Computed values

We ran transition-state theory on ωB97M-V//r2SCAN+rVV10 on the ligand transfer F* + Ga(NMe2)3 → NMe2* + GaF(NMe2)2, which hands NMe2 to a top Si atom (originally bonded to 3 N and 1 F) on β-Si3N4(0001) (θ_F = 6.0 nm⁻², θ_NH = 6.0 nm⁻²) (periodic surface cell, 1.50 nm² in area) (remark: r2SCAN+rVV10 missed its lab check on barriers) and found that its log10 of the rate constant of crossing the barrier in s⁻¹ (from the adsorbed state, 150 °C) is -1.5, its log10 of the rate constant of crossing the barrier in s⁻¹ (from the adsorbed state, 250 °C) is 0.9 and its log10 of the rate constant of crossing the barrier in s⁻¹ (from the adsorbed state, 350 °C) is 2.5. When the reaction O-H* + O-B(NMe2)2* → (O)2B(NMe2)* + HNMe2 (later ligand exchange; following O-H* + B(NMe2)3 → O-B(NMe2)2* + HNMe2; the grafted B is bonded to one O of the surface) on OH-terminated amorphous SiO2 (4.1 OH nm⁻²) (simulation box cross-sectional area: 1.45 nm2) is calculated with transition-state theory on r2SCAN+rVV10 (remark: this method missed its lab check on barriers; one patch of a glass that a learned potential made), the log10 of the rate constant of crossing the barrier in s⁻¹ (100 °C) is 4.5, the log10 of the rate constant of crossing the barrier in s⁻¹ (200 °C) is 6.2, the log10 of the rate constant of crossing the barrier in s⁻¹ (300 °C) is 7.3 and the log10 of the rate constant of crossing the barrier in s⁻¹ (400 °C) is 8.1. When the reaction SiH3* → SiH2* + H* (decomposition of an adsorbed fragment; the group's H moves to a surface C atom that is two bonds from its site) at two neighbouring top atoms (C-SiH3 and bare C) on otherwise hydrogen-covered diamond (111) surface (simulation box cross-sectional area: 0.88 nm2) is calculated with transition-state theory on HSE06-D3(BJ)//r2SCAN+rVV10 (remark: r2SCAN+rVV10 missed its lab check on barriers), the log10 of the rate constant of crossing the barrier in s⁻¹ (700 °C) is 10.4, the log10 of the rate constant of crossing the barrier in s⁻¹ (900 °C) is 10.8 and the log10 of the rate constant of crossing the barrier in s⁻¹ (1100 °C) is 11.1. When the reaction Ga(CH3)2* + H* → GaCH3* + CH4(g) (elimination from an adsorbed fragment; the group's CH3 leaves with the other site's H) at two bonded surface atoms (Ge-Ga(CH3)2 and Ge-H) on otherwise hydrogen-covered germanium (110) surface (slab model with a 1.36 nm² lateral cell) is calculated with transition-state theory on ωB97M-V//r2SCAN+rVV10 with a CCSD(T) cluster correction (remark: not checked against measurements), the log10 of the rate constant of crossing the barrier in s⁻¹ (300 °C) is -5.2, the log10 of the rate constant of crossing the barrier in s⁻¹ (400 °C) is -2.5 and the log10 of the rate constant of crossing the barrier in s⁻¹ (500 °C) is -0.5. We ran transition-state theory on HSE06-D3(BJ)//r2SCAN+rVV10 on the reaction PHC(CH3)3* → PC(CH3)3* + H* (decomposition of an adsorbed fragment; the group's H moves to a surface Ge atom that is three or more bonds from its site, and its P atom bonds to a surface Si atom that is two bonds from its site) at the two atoms of one dimer (Si-PHC(CH3)3 and Si-H) on otherwise clean Si0.5Ge0.5(001)-(2×1) strained to the Si lattice constant (−2.0%) (slab model with a 2.36 nm² lateral cell) (remark: r2SCAN+rVV10 missed its lab check on barriers; may be too high, as neighbouring dimers tilt alike at a saddle; one random arrangement of the alloy) and found that its log10 of the rate constant of crossing the barrier in s⁻¹ (400 °C) is 4.3, its log10 of the rate constant of crossing the barrier in s⁻¹ (600 °C) is 6.2, its log10 of the rate constant of crossing the barrier in s⁻¹ (800 °C) is 7.5 and its log10 of the rate constant of crossing the barrier in s⁻¹ (1000 °C) is 8.3. We ran transition-state theory on rev-vdW-DF2//r2SCAN+rVV10 on the reaction O-H* + O-AlCl2* → (O)2AlCl* + HCl (later ligand exchange; following O-H* + AlCl3 → O-AlCl2* + HCl; the grafted Al is bonded to one O and two OH of the surface) on hydroxylated alpha-Al2O3 (0001) surface with 15.3 bridging OH groups per square nanometre (slab model with a 1.37 nm² lateral cell) (remark: r2SCAN+rVV10 missed its lab check on barriers; the products lie above the transition state) and found that its log10 of the rate constant of crossing the barrier in s⁻¹ (100 °C) is 6.8, its log10 of the rate constant of crossing the barrier in s⁻¹ (200 °C) is 8.0, its log10 of the rate constant of crossing the barrier in s⁻¹ (300 °C) is 8.8 and its log10 of the rate constant of crossing the barrier in s⁻¹ (400 °C) is 9.3. When the reaction O-H* + AlCl3 → O-AlCl2* + HCl (first ligand exchange) on hydroxylated β-Ga2O3 substrate, (010) face, OH site density 5.8 nm^-2 (terminal) and 5.8 nm^-2 (bridging) (slab model with a 1.37 nm² lateral cell) is calculated with transition-state theory on HSE06-D3(BJ)//r2SCAN+rVV10 (remark: r2SCAN+rVV10 missed its lab check on barriers; a lower path may exist; the products lie above the transition state; the saddle may be that of another motion), the log10 of the rate constant of crossing the barrier in s⁻¹ (from an intermediate, 100 °C) is -0.7, the log10 of the rate constant of crossing the barrier in s⁻¹ (from an intermediate, 200 °C) is 2.4, the log10 of the rate constant of crossing the barrier in s⁻¹ (from an intermediate, 300 °C) is 4.5 and the log10 of the rate constant of crossing the barrier in s⁻¹ (from an intermediate, 400 °C) is 5.9. We ran transition-state theory on HSE06-D3(BJ)//r2SCAN+rVV10 with a ωB97M-V cluster correction on the reaction GeH3SiH3(g) → GeH2SiH3* + H* (dissociative adsorption) at the two atoms of one dimer (bare Si and bare Si) on otherwise hydrogen-terminated Si(001)-2×1 surface (simulation box cross-sectional area: 2.36 nm2) (remark: r2SCAN+rVV10 missed its lab check on barriers) and found that its log10 of the rate constant of crossing the barrier in s⁻¹ (from the adsorbed state, 800 °C) is 10.9 and its log10 of the rate constant of crossing the barrier in s⁻¹ (from the adsorbed state, 1000 °C) is 11.2. When the reaction Cl* + SiH3* → SiH3Cl (ligand's removal by a reducing agent's fragment; following SiH3Cl → SiH3* + Cl*; the grafted Si is bonded to three Cu of the surface) on bare Cu(111) (0.88 nm² cell) is calculated with transition-state theory on rev-vdW-DF2//r2SCAN+rVV10 (remark: not checked against measurements; a lower path may exist), the log10 of the rate constant of crossing the barrier in s⁻¹ (100 °C) is 0.1, the log10 of the rate constant of crossing the barrier in s⁻¹ (200 °C) is 2.6, the log10 of the rate constant of crossing the barrier in s⁻¹ (300 °C) is 4.2 and the log10 of the rate constant of crossing the barrier in s⁻¹ (400 °C) is 5.4. We ran transition-state theory on RPBE//r2SCAN+rVV10 on the ligand transfer F* + SiHCl(CH3)2 → Cl* + SiHF(CH3)2, which hands Cl to a top Ga atom (originally bonded to 3 N and 3 F) on GaN (0001) slab carrying 0.75 F per top Ga (periodic surface cell, 1.40 nm² in area) (remark: r2SCAN+rVV10 missed its lab check on barriers; a barrierless path may exist; a higher saddle may lie on the way; the polar slab has an unscreened field) and found that its log10 of the rate constant of crossing the barrier in s⁻¹ (from the adsorbed state, 150 °C) is 1.2, its log10 of the rate constant of crossing the barrier in s⁻¹ (from the adsorbed state, 250 °C) is 3.3 and its log10 of the rate constant of crossing the barrier in s⁻¹ (from the adsorbed state, 350 °C) is 4.7. We ran transition-state theory on HSE06-D3(BJ)//r2SCAN+rVV10 on the reaction O-Ti(OtBu)3* + H2O → O-Ti(OH)(OtBu)2* + tBuOH (co-reactant's ligand exchange; following O-H* + Ti(OtBu)4 → O-Ti(OtBu)3* + tBuOH; the grafted Ti is bonded to one O and one OH of the surface) on hydroxylated anatase TiO2(001) with 4.7×10¹⁴ cm⁻² terminal OH groups (slab model with a 1.28 nm² lateral cell) (remark: r2SCAN+rVV10 missed its lab check on barriers; the products lie above the transition state) and found that its log10 of the rate constant of crossing the barrier in s⁻¹ (from the adsorbed state, 300 °C) is 9.2 and its log10 of the rate constant of crossing the barrier in s⁻¹ (from the adsorbed state, 400 °C) is 9.7. We ran transition-state theory on ωB97M-V//r2SCAN+rVV10 on the ligand transfer F* + Si(CH3)4 → CH3* + SiF(CH3)3, which hands CH3 to a top Sc atom (originally bonded to 6 F) on sixfold-coordinated site on ScF3(100) (periodic surface cell, 1.62 nm² in area) (remark: r2SCAN+rVV10 missed its lab check on barriers; the products lie above the transition state) and found that its log10 of the rate constant of crossing the barrier in s⁻¹ (from the adsorbed state, 150 °C) is -9.6, its log10 of the rate constant of crossing the barrier in s⁻¹ (from the adsorbed state, 250 °C) is -5.4 and its log10 of the rate constant of crossing the barrier in s⁻¹ (from the adsorbed state, 350 °C) is -2.6. When the reaction C(CH3)3* → H* + CH2C(CH3)2(g) (β-hydride elimination; the group's β H atom goes to a surface Sb atom that is bonded to its site) at two bonded surface atoms (Ga-C(CH3)3 and bare Sb) on otherwise unpassivated GaSb(110) surface (slab model with a 1.58 nm² lateral cell) is calculated with transition-state theory on HSE06-D3(BJ)//r2SCAN+rVV10 (remark: not checked against measurements; a lower path may exist), the log10 of the rate constant of crossing the barrier in s⁻¹ (from the start of the path, 400 °C) is 0.3, the log10 of the rate constant of crossing the barrier in s⁻¹ (from the start of the path, 550 °C) is 2.7 and the log10 of the rate constant of crossing the barrier in s⁻¹ (from the start of the path, 700 °C) is 4.3. We ran transition-state theory on HSE06-D3(BJ)//r2SCAN+rVV10 on the reaction Te(C2H5)2(g) → TeC2H5* + C2H5* (dissociative adsorption; TeC2H5 goes to the Ga atom and C2H5 to the As atom) at two bonded surface atoms (bare Ga and bare As) on clean GaAs(110) (1.35 nm² cell) (remark: r2SCAN+rVV10 missed its lab check on barriers) and found that its log10 of the rate constant of crossing the barrier in s⁻¹ (from the adsorbed state, 400 °C) is -1.1, its log10 of the rate constant of crossing the barrier in s⁻¹ (from the adsorbed state, 550 °C) is 1.6 and its log10 of the rate constant of crossing the barrier in s⁻¹ (from the adsorbed state, 700 °C) is 3.4. We ran transition-state theory on rev-vdW-DF2//r2SCAN+rVV10 on the etch step *RuOCl2 + *Cl → RuOCl3(g) (the Ru is an adatom, and takes Cl from the terrace) on Ru(10-10) with 1.1 Cl per nm² on its terrace (0.92 nm² cell) (remark: not checked against measurements; its electronic state is in doubt; r2SCAN+rVV10's magnetism here may be an artefact; the products lie above the transition state) and found that its log10 of the rate constant of crossing the barrier in s⁻¹ (25 °C) is 3.7, its log10 of the rate constant of crossing the barrier in s⁻¹ (250 °C) is 7.6 and its log10 of the rate constant of crossing the barrier in s⁻¹ (600 °C) is 9.7. When the ligand transfer F* + B(CH3)3 → CH3* + BF(CH3)2, which hands CH3 to a top Al atom (originally bonded to 5 F) on α-AlF3(01-12), five-coordinated site (periodic surface cell, 1.92 nm² in area) is calculated with transition-state theory on HSE06-D3(BJ)//r2SCAN+rVV10 (remark: r2SCAN+rVV10 missed its lab check on barriers; the products lie above the transition state), the log10 of the rate constant of crossing the barrier in s⁻¹ (from the adsorbed state, 150 °C) is 4.8, the log10 of the rate constant of crossing the barrier in s⁻¹ (from the adsorbed state, 250 °C) is 6.3 and the log10 of the rate constant of crossing the barrier in s⁻¹ (from the adsorbed state, 350 °C) is 7.3. We ran transition-state theory on HSE06-D3(BJ)//r2SCAN+rVV10 on the reaction N-H* + AlH3(NEtMe2) → N-AlH2(NEtMe2)* + H2 (first ligand exchange) on AlN(10-10) passivated with one NH2 group per top-layer Al and one H atom per top-layer N (simulation box cross-sectional area: 0.93 nm2) (remark: r2SCAN+rVV10 missed its lab check on barriers; a higher saddle may lie on the way) and found that its log10 of the rate constant of crossing the barrier in s⁻¹ (from the adsorbed state, 100 °C) is 2.1, its log10 of the rate constant of crossing the barrier in s⁻¹ (from the adsorbed state, 200 °C) is 4.3, its log10 of the rate constant of crossing the barrier in s⁻¹ (from the adsorbed state, 300 °C) is 5.8 and its log10 of the rate constant of crossing the barrier in s⁻¹ (from the adsorbed state, 400 °C) is 6.8. We ran transition-state theory on RPBE//r2SCAN+rVV10 on the ligand transfer O* + BBr3 → O-BBr2* + Br*, which hands Br to a top Hf atom (originally bonded to 6 O) on HfO2(-111) (monoclinic phase, bare surface) (periodic surface cell, 1.31 nm² in area) (remark: not checked against measurements; a higher saddle may lie on the way; the saddle covers only a later part of the step) and found that its log10 of the rate constant of crossing the barrier in s⁻¹ (from the adsorbed state, 150 °C) is 9.6, its log10 of the rate constant of crossing the barrier in s⁻¹ (from the adsorbed state, 250 °C) is 10.2 and its log10 of the rate constant of crossing the barrier in s⁻¹ (from the adsorbed state, 350 °C) is 10.6. When the ligand transfer F* + SiCl2(CH3)2 → Cl* + SiFCl(CH3)2, which hands Cl to a top Li atom (originally bonded to 5 F) on LiF(100) slab (periodic surface cell, 1.18 nm² in area) is calculated with transition-state theory on HSE06-D3(BJ)//r2SCAN+rVV10 (remark: r2SCAN+rVV10 missed its lab check on barriers; a lower path may exist; the products lie above the transition state), the log10 of the rate constant of crossing the barrier in s⁻¹ (from the adsorbed state, 150 °C) is 1.9, the log10 of the rate constant of crossing the barrier in s⁻¹ (from the adsorbed state, 250 °C) is 4.0 and the log10 of the rate constant of crossing the barrier in s⁻¹ (from the adsorbed state, 350 °C) is 5.3. When the ligand transfer O* + COF2 → O-COF* + F*, which hands F to a top In atom (originally bonded to 5 O) on clean In2O3(111) surface of the bixbyite phase (periodic surface cell, 1.78 nm² in area) is calculated with transition-state theory on ωB97M-V//r2SCAN+rVV10 (remark: not checked against measurements; a barrierless path may exist; a higher saddle may lie on the way; the saddle covers only a later part of the step), the log10 of the rate constant of crossing the barrier in s⁻¹ (from the adsorbed state, 150 °C) is 11.6, the log10 of the rate constant of crossing the barrier in s⁻¹ (from the adsorbed state, 250 °C) is 11.9 and the log10 of the rate constant of crossing the barrier in s⁻¹ (from the adsorbed state, 350 °C) is 12.0. When the reaction NH3(g) → NH2* + H* (dissociative adsorption; NH2 goes to the In atom and H to the N atom) at two bonded surface atoms (bare In and bare N) on clean GaN (10-10) facet (slab model with a 1.32 nm² lateral cell) is calculated with transition-state theory on ωB97M-V//r2SCAN+rVV10 (remark: r2SCAN+rVV10 missed its lab check on barriers), the log10 of the rate constant of crossing the barrier in s⁻¹ (from the adsorbed state, 700 °C) is 9.0, the log10 of the rate constant of crossing the barrier in s⁻¹ (from the adsorbed state, 900 °C) is 9.7 and the log10 of the rate constant of crossing the barrier in s⁻¹ (from the adsorbed state, 1100 °C) is 10.3. When the reaction SiH(NMe2)3 → SiH(NMe2)2* + NMe2* (dissociative adsorption) on pristine amorphous InGaZnO4 (simulation box cross-sectional area: 1.16 nm2) is calculated with transition-state theory on HSE06-D3(BJ)//r2SCAN+rVV10 (remark: r2SCAN+rVV10 missed its lab check on barriers; a higher saddle may lie on the way; one patch of a glass that a learned potential made), the log10 of the rate constant of crossing the barrier in s⁻¹ (from the adsorbed state, 100 °C) is -5.0, the log10 of the rate constant of crossing the barrier in s⁻¹ (from the adsorbed state, 200 °C) is -1.3, the log10 of the rate constant of crossing the barrier in s⁻¹ (from the adsorbed state, 300 °C) is 1.1 and the log10 of the rate constant of crossing the barrier in s⁻¹ (from the adsorbed state, 400 °C) is 2.9.